formula & symmetry & method & static Kurtz–Perry coefficient d$_{KP}$ [pm/V] & largest zero-frequency second-harmonic coefficient d for co-polarized fields [pm/V] \\
\hline
Co(IO$_{3}$)$_{3}$ & P6$_{3}$, No. 173 & r²SCAN, static, by perturbation theory & 13.82 & 16.62 \\
LiZn2AlS4 & I-42m & r²SCAN, static, by perturbation theory & 5.36 & 7.33 \\
lithium fluoride (LiF) & P$\bar{6}$m2, No. 187 & r²SCAN, static, by perturbation theory & 0.00 & 0.00 \\
K$_{3}$TaS$_{4}$ & I$\bar{4}$3m, No. 217 & r²SCAN, static, by perturbation theory & 8.72 & 11.91 \\
chalcopyrite copper aluminium disulphide & - & r²SCAN, static, by perturbation theory & 4.61 & 6.29 \\
BaB$_{2}$O$_{3}$F$_{2}$ & P2$_{1}$, No. 4 & r²SCAN, static, by perturbation theory & 0.46 & 0.92 \\